| compound | case | method | remark | result |
|---|---|---|---|---|
| reaction SiH$_3$Cl* → SiH$_3$* + Cl* on Si-terminated MnP-type RhSi(011) (axes b < a < c) precovered with 12.6 Si per nm² | lateral cell area: 1.58 nm² | harmonic transition-state theory on rev-vdW-DF2 | this method missed its lab check on clean surfaces' barriers; the surface itself rearranges; the search may have missed a lower arrangement of the layer | log₁₀(k_−1/s⁻¹), reverse step, per site with θ = 1 for each reacting adsorbate, T = 300 °C 0.4 |
| aqueous cleavage of the Si-N bond of Si(OSi(OH)3)(OH)2-NHSiH3 (a cluster model of nitride with silica on it) by H2F3⁻ | 3 extra explicit H2O, [etchant] = 1 M, associative pathway | PBE0-D3(BJ)/SMD//B3LYP-D4 | this method missed its lab check | reactant-complex free energy at 25 °C, referenced to the free reactants 7.0 kJ mol⁻¹; Gibbs free energy of the first transition state (Si-F bond formation) relative to the separated reactants at 25 °C 36.1 kJ mol⁻¹; free energy of the adduct intermediate relative to the isolated reactants at 25 °C -21.0 kJ mol⁻¹; free energy of the second transition state (Si–N bond breaking) relative to the isolated reactants at 25 °C -8.9 kJ mol⁻¹; G(product complex) − G(separated reactants) at 25 °C -60.9 kJ mol⁻¹ |
| N_O-H complex near the a-HfO$_2$/a-In$_2$O$_3$ interface | 5.5 angstroms inside the In$_2$O$_3$ (amorphous) from interface 1 | HISS | one site in one model; a metastable level in HSE06; the glass itself may hold the carrier; the passivant doesn't stay bonded at the defect; includes a wider rearrangement of the stack; the same calculation in HSE06 missed its lab check | E$_t$ − E$_v$ (+2/+1), a-In$_2$O$_3$ 2.10 eV |
| bare C54-phase TiSi$_2$(001) | S atom (bonded to 2 Si and Ti of the surface) of reacted SF4 (split into S (on Si and Ti), 3 × F (on Ti) and F (on Si and Ti)), θ = 0.64 nm⁻² | PBEsol ΔSCF on r2SCAN+rVV10 geometries | its lab check passed, but had no case like this; the thin slab distorts; the surface is metastable, as it has a lower form; other products may be lower | S 2p3/2 core-level binding energy relative to E$_F$ (calibrated against one experimental peak) 162.23 eV |
| N_Si–H complex near the Si(001)/Si$_3$N$_4$ interface | at a depth of 9.0 Å in the Si from interface 2 | HSE06 hybrid DFT | one site in one model; this method missed its lab check | isotropic 29Si hyperfine parameter at the most spin-polarized atom in charge state +1 -95.1 MHz |
| vapor-phase ligand metathesis of SnCl$_4$ with GeH$_4$ giving SnHCl$_3$ and GeH$_3$Cl | - | transition-state theory with Eckart tunneling on PW6B95-D3(BJ)//ωB97X-D3(BJ) | not checked against measurements | log10 k$_{HPL}$ at 100 °C (k in cm³/molecule/s) -31.9; log10 k$_{HPL}$ at 200 °C (k in cm³/molecule/s) -27.8; log10 k$_{HPL}$ at 300 °C (k in cm³/molecule/s) -25.1; log10 k$_{HPL}$ at 400 °C (k in cm³/molecule/s) -23.2 |
| INT1 for aqueous H$_2$O$_2$-mediated Mo–O cleavage in MoO$_2$(OH)–OMoO$_2$OH (MoO$_3$ cluster model), with the O–O bond of H$_2$O$_2$ unbroken | 3 further explicit waters, etchant at 1 mol/L, a path on which the metal first binds the new group; at this point: with the bond whole and a new group other than water on the metal | B3LYP-D4/C-PCM | - | Mo–O distance to the leaving group 1.941 Å |
| C dangling bond (backed by three C) near the SiO$_2$/diamond(111) interface | 0.9 Å into the diamond from interface 1, Fermi level at the VBM of diamond, against H2 molecules | HISS | one site in one model; not checked against measurements | defect formation energy with the hydrogen-passivated site as the starting structure, charge +1 2.21 eV; defect formation energy with the hydrogen-passivated site as the starting structure, charge 0 2.29 eV; defect formation energy with the hydrogen-passivated site as the starting structure, charge -1 6.02 eV |
| polar orthorhombic (Pca21) HfO2 with Er on 6.25% of the cation sites and compensating vacancies on 1.56% of the O sites | (001) film at +2% biaxial strain, one quasi-random Hf30Er2O63 cell, uniform polarization reversal with oxygen crossing the cation planes, through Pbcm | r2SCAN+rVV10 | not checked against measurements | switching barrier E$_b$ 168.0 meV per formula unit; end-point energy difference of the switching path (final minus initial) at fixed dopant arrangement 3.7 meV per formula unit; half the switched polarization along c 69.7 μC/cm2 |
| gas-phase dissociative electron attachment e⁻ + SnF(hmds) → Sn(hmds)⁻ + F | hmds: bis(trimethylsilyl)amido | ωB97M-V//ωB97X-D3(BJ) | not checked against measurements | thermochemical reaction threshold ΔE(0 K) 4.20 eV |
| aluminum arsenide (AlAs) | complex formed by carbon substituting for arsenic and interstitial hydrogen ($\mathrm{C_{As}}$–$\mathrm{H_{i}}$), charge -2, atom: As with 4 Al at 2.44 to 2.74 Å, 3.8 Å from the defect | r2SCAN meta-GGA | - | ground-state partial charge on arsenic from Bader analysis -1.93 e; Bader charge difference Δq of As (defective minus pristine crystal) 0.06 e |
| Pt migration along the Ti-terminated Ir(111)/TiN(111) coincidence interface | lattices matched 16:13 by surface cells, in-plane rotation 13.9°, TiN lattice strained to fit by 0.8% and 0.8% | r2SCAN meta-GGA | this method missed its lab check; an idealized interface; metastable, as the host can rebuild around the defect | activation energy for diffusion along [$\bar{1}$01] (including any defect formation energy) 3.54 eV; activation energy for diffusion along [1$\bar{2}$1] (including any defect formation energy) 3.54 eV; minimum activation energy over directions, referenced to bulk diffusion -0.62 eV; activation energy in the easiest direction minus the bulk value, plus the segregation energy -0.97 eV |
| Rh(hfac)(CO)$_2$* → Rh(CF$_3$C(O)CC(CF$_3$)O)(CO)$_2$* + H* step on a rhodium(211) surface precovered with 5.6 oxygen atoms per nm² | 1.78 nm² cell, hfac: hexafluoroacetylacetonate | optB88-vdW//rev-vdW-DF2 | the same calculation in rev-vdW-DF2 missed its lab check on clean surfaces' barriers | forward activation barrier from the adsorbed reactant 1.52 eV; E$_{TS}$ − E(gas-phase reactant) -0.66 eV |
| the reaction ScBr3* → ScBr2* + Br* on Al/Sc-terminated Al3Sc(111) precovered with 16.4 Al per nm² | 1.16 nm² cell | harmonic transition-state theory on RPBE//rev-vdW-DF2 | the surface itself rearranges; the barrier may be too high, as the path starts above the reactants' lowest state; may be too fast, as any rise to the separated fragments isn't counted | log10(k$_f$/s⁻¹) at 200 °C 2.9; log10(k$_f$/s⁻¹) at 300 °C 4.6; log10(k$_f$/s⁻¹) at 400 °C 5.8 |
| pristine NiSi(010) in the Pnma setting with b as the smallest lattice parameter | S atom (bonded to 2 O, and to Ni of the surface) of intact adsorbed SO2, θ = 0.89 nm⁻² | r2SCAN ΔSCF on r2SCAN+rVV10 geometries | its lab check passed, but had no case like this; the thin slab distorts; the surface is metastable, as it has a lower form | S 2p3/2 core-level binding energy relative to E$_F$ (calibrated against one experimental peak) 164.78 eV |
| Ru(PF$_3$) adsorbed on Ru(0001) with a precoverage of 5.9 CO nm⁻² | lateral cell area: 1.02 nm² | r2SCAN+rVV10//rev-vdW-DF2 | the same calculation in rev-vdW-DF2 missed its lab check on clean surfaces; a bond is so stretched that an adsorbate may be little more than its pieces; a ligand is bound by another atom than usual | shift in adsorption energy vs. the clean surface (positive if weaker) 0.43 eV |